DFT results

We ran r2SCAN with semicore states on a Ga atom (bonded to 4 O at 1.83 to 1.86 Å) in gallium zinc oxide (amorphous, 5 Ga per 1 Zn) (no defects, quench #8) (remark: such values missed their lab check; a learned potential made the glass) and found that its gallium-71 quadrupolar coupling C_Q is 10.7 MHz.
We ran r2SCAN on a Ga atom (neighbours O at 1.83, 1.85, 1.87 and 1.88 Å; nearest metal Ga at 2.87 Å; 3.97 Å from the defect) at interstitial H (charge +1; as a hydroxyl; nearest metals Ga at 2.3 Å, Ga at 2.4 Å, Ga at 2.6 Å, Zn at 2.6 Å and Zn at 3.0 Å) in amorphous Ga-Zn oxide (Ga:Zn = 2:1) (remark: such values missed their lab check; a learned potential made the glass) and found that its gallium-71 quadrupolar coupling C_Q is -6.7 MHz and its asymmetry parameter of the nuclear quadrupole interaction is 0.36.
When a Ga atom (bonded to 4 O; 3.40 Å from the defect) at an O vacancy holding one H (charge -1; as H on metal; the missing O was bonded to 2 Ga and 1 Zn; nearest metals Ga at 1.5 Å, Ga at 1.5 Å, Zn at 2.1 Å, Zn at 3.5 Å and Zn at 3.6 Å) in amorphous In-Ga-Zn oxide (In:Ga:Zn = 1:4:1) is calculated with r2SCAN (remark: such values missed their lab check; a learned potential made the glass; metals trap two of the electrons, and in HSE06 such forms are almost never as stable as charge +1), the gallium-71 quadrupolar coupling C_Q is -28.0 MHz and the asymmetry parameter of the nuclear quadrupole interaction is 0.41.
We ran HSE06 on r2SCAN geometries on a Ga atom (bonded to 5 O; 3.93 Å from the defect) at interstitial H (charge -1; as a hydroxyl; nearest metals Ga at 2.5 Å, In at 2.7 Å, Ga at 2.9 Å, In at 2.9 Å and Ga at 3.1 Å) in amorphous In-Ga-Zn-O (In:Ga:Zn = 2:3:1) (remark: such values missed their lab check; a learned potential made the glass; metals trap two of the electrons, and in HSE06 such forms are almost never as stable as charge +1) and found that its gallium-71 quadrupolar coupling C_Q is 21.3 MHz.
When a Ga atom (bonded to 5 O; 2.93 Å from the defect) at interstitial H (charge -1; as H on metal; nearest metals In at 1.8 Å, Ga at 2.4 Å, Ga at 2.9 Å, In at 2.9 Å and Zn at 3.0 Å) in amorphous In-Ga-Zn-O (In:Ga:Zn = 3:2:1) is calculated with LAK on r2SCAN geometries (remark: such values missed their lab check; a learned potential made the glass; usually not the lowest form at this charge), the gallium-71 quadrupolar coupling C_Q is 12.6 MHz.
We ran r2SCAN with semicore states on a Ga atom (bonded to 4 O at 1.82 to 1.86 Å) in amorphous-phase Ga<sub>2</sub>O<sub>3</sub> (no defects, quench #5) (remark: such values missed their lab check; a learned potential made the glass) and found that its gallium-71 quadrupolar coupling C_Q is 12.9 MHz.
When a Ga atom (bonded to 5 O; 3.98 Å from the defect) at interstitial H (charge -1; as H on metal; nearest metals Ga at 1.5 Å, Ga at 2.7 Å, Ga at 2.9 Å, In at 3.2 Å and Ga at 3.3 Å) in amorphous In-Ga oxide (In:Ga = 1:5) is calculated with LAK on r2SCAN geometries (remark: such values missed their lab check; a learned potential made the glass; usually not the lowest form at this charge; includes a lasting rearrangement of the glass), the gallium-71 quadrupolar coupling C_Q is -27.5 MHz.
We ran LAK on r2SCAN geometries on a Ga atom (bonded to 4 O; 3.50 Å from the defect) at an O vacancy with one H 2.2 Å away (charge -1; as H on metal; the missing O was bonded to 1 Ga and 3 Zn; the metals nearest to the vacant site are Ga at 1.5 Å, Zn at 1.7 Å, Zn at 1.8 Å, Zn at 2.0 Å and Ga at 3.3 Å) in gallium zinc oxide (amorphous, 1 Ga per 1 Zn) (remark: such values missed their lab check; a learned potential made the glass; metals trap two of the electrons) and found that its gallium-71 quadrupolar coupling C_Q is 13.4 MHz.
We ran HSE06 on r2SCAN geometries on a Ga atom (bonded to 4 O; 3.44 Å from the defect) at an O vacancy holding one H (charge -1; as H on metal; the missing O was bonded to 1 In and 2 Ga; nearest metals Ga at 1.7 Å, Ga at 2.1 Å, Ga at 2.5 Å, In at 3.2 Å and In at 3.4 Å) in amorphous In-Ga-Zn-O (In:Ga:Zn = 1:2:1) (remark: such values missed their lab check; a learned potential made the glass; metals trap two of the electrons, and in HSE06 such forms are almost never as stable as charge +1; includes a lasting rearrangement of the glass) and found that its gallium-71 quadrupolar coupling C_Q is -17.5 MHz.
When a Ga atom (bonded to 5 O at 1.89 to 2.05 Å) in amorphous In-Ga oxide (In:Ga = 1:2) (defect-free, quenched sample 5) is calculated with LAK on r2SCAN geometries (remark: such values missed their lab check; a learned potential made the glass; the sign means little, as η is near 1), the gallium-71 quadrupolar coupling C_Q is -18.9 MHz.
We ran LAK on r2SCAN geometries on a Ga atom (bonded to 4 O; 3.54 Å from the defect) at an O vacancy with one H 2.5 Å away (charge -1; as H on metal; the missing O was bonded to 2 In, 1 Ga and 1 Zn; the metals nearest to the vacant site are In at 1.8 Å, In at 1.9 Å, Ga at 2.3 Å, Zn at 2.5 Å and Zn at 3.7 Å) in amorphous In-Ga-Zn oxide (In:Ga:Zn = 1:3:2) (remark: such values missed their lab check; a learned potential made the glass; metals trap two of the electrons, and in HSE06 such forms are almost never as stable as charge +1) and found that its gallium-71 quadrupolar coupling C_Q is -8.8 MHz.
When a Ga atom (bonded to 4 O; 3.32 Å from the defect) at an O vacancy holding one H (charge +1; as H on metal; the missing O was bonded to 2 In and 2 Ga; nearest metals In at 1.9 Å, Ga at 2.0 Å, In at 2.1 Å, Ga at 2.9 Å and Ga at 3.6 Å) in amorphous In-Ga oxide (In:Ga = 2:1) is calculated with HSE06 on r2SCAN geometries (remark: such values missed their lab check; a learned potential made the glass; includes a lasting rearrangement of the glass), the gallium-71 quadrupolar coupling C_Q is 20.1 MHz.
When a Ga atom (bonded to 6 O at 1.93 to 2.16 Å) in indium gallium oxide (amorphous, 3 In per 1 Ga) (no defects, quench #8) is calculated with r2SCAN with semicore states (remark: such values missed their lab check; a learned potential made the glass), the gallium-71 quadrupolar coupling C_Q is 21.2 MHz.